Computed values

## amorphous ternary oxide containing indium and zinc in a mole ratio of 5 to 1, In atom (with a share of the trapped electrons; neighbours O at 2.14, 2.16, 2.17 and 2.18 Å; nearest metal In at 3.05 Å; 5.47 Å from the defect) at interstitial H (charge -1; as a hydroxyl; nearest metals In at 2.6 Å, In at 2.7 Å, In at 2.7 Å, In at 3.0 Å and In at 3.1 Å)
LAK ΔSCF on r2SCAN geometries results
remark: not checked against measurements; a learned potential made the glass; it may ionize in a larger cell; metals trap two of the electrons, and in HSE06 such forms are almost never as stable as charge +1; includes a lasting rearrangement of the glass; without the cell's charged background, about 0.2 eV higher per unit of positive charge
ΔEB(In 3d) with respect to the pristine-film In average: -0.55 eV

## a-InGaZnO (In:Ga:Zn = 2:3:1), In atom (with a share of the trapped electrons; neighbours O at 2.17, 2.20 and 2.29 Å; nearest metal In at 2.92 Å; 4.08 Å from the defect) at an O vacancy holding one H (charge -1; as H on metal; the missing O was bonded to 2 In and 2 Ga; nearest metals Ga at 1.8 Å, In at 2.4 Å, Ga at 2.5 Å, In at 3.1 Å and In at 3.3 Å)
LAK ΔSCF on r2SCAN geometries results
remark: not checked against measurements; a learned potential made the glass; it may ionize in a larger cell; metals trap two of the electrons, and in HSE06 such forms are almost never as stable as charge +1; without the cell's charged background, about 0.2 eV higher per unit of positive charge
ΔEB(In 3d) with respect to the pristine-film In average: -0.51 eV

## amorphous ternary oxide containing indium and zinc in a mole ratio of 2 to 1, In atom (neighbours O at 2.09, 2.16, 2.19, 2.23 and 2.32 Å; H at 1.87 Å; nearest metal In at 3.00 Å; 1.87 Å from the defect) at interstitial H (charge -1; as H on metal; nearest metals In at 1.9 Å, In at 1.9 Å, In at 2.5 Å, In at 3.1 Å and In at 3.4 Å)
LAK ΔSCF on r2SCAN geometries results
remark: not checked against measurements; a learned potential made the glass; the structure isn't a minimum in HSE06; usually not the lowest form at this charge; includes a lasting rearrangement of the glass; without the cell's charged background, about 0.2 eV higher per unit of positive charge
ΔEB(In 3d) with respect to the pristine-film In average: -0.01 eV

## a-HfO2 on a-In3GaZn2O8, In atom (bonded to 4 O at 2.17 to 2.31 Å and 1 Zn at 2.65 Å; 1.9 Å from the defect's centre; 1.4 Å into the amorphous In3GaZn2O8 from the interface) at an O vacancy (charge 0; 0.4 Å into the amorphous HfO2 from the interface) in a stack
r2SCAN ΔSCF on HSE06 geometries results
remark: atoms' shifts narrowly missed their lab check; one small model of the interface
EB(In 3d, with defect) − EB(In 3d, same atom without defect): -0.68 eV

## amorphous In-Ga-Zn oxide (In:Ga:Zn = 2:1:2), In atom (with a share of the trapped electrons; neighbours O at 2.23, 2.25, 2.25, 2.27 and 2.35 Å; nearest metal Zn at 2.96 Å; 1.68 Å from the defect) at an O vacancy (charge 0; the missing O was bonded to 2 In and 1 Zn; nearest metals In at 1.7 Å, In at 1.9 Å, Zn at 2.0 Å, Zn at 2.9 Å and Ga at 3.6 Å)
HSE06 ΔSCF on r2SCAN geometries results
remark: not checked against measurements; a learned potential made the glass
ΔEB(In 3d) with respect to the pristine-film In average: -0.60 eV

## amorphous ternary oxide containing indium and gallium in a mole ratio of 2 to 1, In atom (with a share of the trapped electrons; neighbours O at 2.20, 2.20, 2.26, 2.27 and 2.42 Å; nearest metal In at 2.84 Å; 3.72 Å from the defect) at interstitial H (charge -1; as a hydroxyl; nearest metals In at 2.5 Å, In at 2.6 Å, In at 2.7 Å, Ga at 2.8 Å and Ga at 3.1 Å)
HSE06 ΔSCF on r2SCAN geometries results
remark: not checked against measurements; a learned potential made the glass; metals trap two of the electrons, and in HSE06 such forms are almost never as stable as charge +1; includes a lasting rearrangement of the glass; without the cell's charged background, about 0.2 eV higher per unit of positive charge
ΔEB(In 3d) with respect to the pristine-film In average: -0.22 eV

## amorphous In-Zn oxide (In:Zn = 1:1), metal atom (of those within 4 Å) whose 1s level changes most at an O vacancy (charge +2)
LAK ΔSCF on r2SCAN geometries results
remark: not checked against measurements; a learned potential made the glass; without the cell's charged background, about 0.2 eV higher per unit of positive charge; some sites aren't minima in HSE06; some sites include a lasting rearrangement of the glass
In 3d binding energy minus its mean value in the defect-free film (averaged over 15 In sites): 0.28 eV
In 3d XPS binding-energy shift from the element's average in the defect-free film (lowest of 15 sites occupied by In): -0.26 eV
In 3d core-level binding energy shift relative to the In average in the defect-free film (maximum over 15 sites where the atom is In): 0.60 eV
In 3d XPS binding-energy shift from the element's average in the defect-free film (mean over the 5 sites 4-fold coordinated by O): 0.37 eV
In 3d XPS binding-energy shift from the element's average in the defect-free film (mean over the 8 sites 5-fold coordinated by O): 0.30 eV

## a-Al2O3 on bixbyite-type In2O3(001), In atom (bonded to 5 O at 2.08 to 2.26 Å; 2.7 Å from the defect's centre; 0.8 Å into the bixbyite In2O3 from the interface) at an O vacancy with added F (charge +1; 1.4 Å into the amorphous Al2O3 from the interface) in a stack
r2SCAN ΔSCF on HSE06 geometries results
remark: atoms' shifts narrowly missed their lab check; one small model of the interface
core-level In 3d binding-energy shift (relative to the mean line inside the bixbyite In2O3 without the defect): 0.77 eV

## amorphous Al2O3 on amorphous InGaZnO4, In atom (bonded to 5 O at 2.08 to 2.44 Å; 2.4 Å from the defect's centre; 6.0 Å into the amorphous InGaZnO4 from the other interface) at an O vacancy with added F (charge +1; 6.0 Å into the amorphous InGaZnO4 from the interface) in a stack
PBEsol ΔSCF on HSE06 geometries results
remark: atoms' shifts narrowly missed their lab check; one small model of the interface; includes a wider rearrangement of the stack
EB(In 3d, with defect) − EB(In 3d, same atom without defect): 0.25 eV
In 3d core-level shift in the initial-state approximation, with respect to the same atom in the absence of the defect: 0.23 eV
final-state contribution to the In 3d core-level shift relative to the same atom without the defect: 0.02 eV

## a-InGaZnO (In:Ga:Zn = 1:4:1), In atom (with a share of the trapped electrons; neighbours O at 2.23, 2.33, 2.41 and 2.53 Å; nearest metal Ga at 3.05 Å; 3.9 Å from the defect) at interstitial H (charge -1; as a hydroxyl; nearest metals Ga at 2.3 Å, Ga at 2.5 Å, Ga at 2.5 Å, Ga at 2.6 Å and Ga at 2.7 Å)
LAK ΔSCF on r2SCAN geometries results
remark: not checked against measurements; a learned potential made the glass; it may ionize in a larger cell; metals trap two of the electrons, and in HSE06 such forms are almost never as stable as charge +1; without the cell's charged background, about 0.2 eV higher per unit of positive charge
ΔEB(In 3d) with respect to the pristine-film In average: -0.72 eV

## low-density amorphous InGaZnO4 (4.75 g/cm³), metal with a share of the trapped electrons at an O vacancy holding one H (charge -1; with two electrons trapped on metals)
LAK ΔSCF on r2SCAN geometries results
remark: not checked against measurements; a learned potential made the glass; without the cell's charged background, about 0.2 eV higher per unit of positive charge; most sites may ionize in a larger cell; some sites aren't minima in HSE06; some sites include a lasting rearrangement of the glass; most sites are probably less stable than at charge +1
In 3d XPS binding-energy shift from the element's average in the defect-free film (mean over the 3 sites 5-fold coordinated by O): -0.42 eV

## a-InGaZnO (In:Ga:Zn = 3:1:1), nearest metal to an H on metal at an O vacancy holding two H (charge +2)
r2SCAN ΔSCF results
remark: not checked against measurements; a learned potential made the glass; without the cell's charged background, about 0.2 eV higher per unit of positive charge
In 3d binding energy minus its mean value in the defect-free film (averaged over 4 In sites): 0.17 eV
In 3d XPS binding-energy shift from the element's average in the defect-free film (lowest of 4 sites occupied by In): -0.05 eV
In 3d core-level binding energy shift relative to the In average in the defect-free film (maximum over 4 sites where the atom is In): 0.51 eV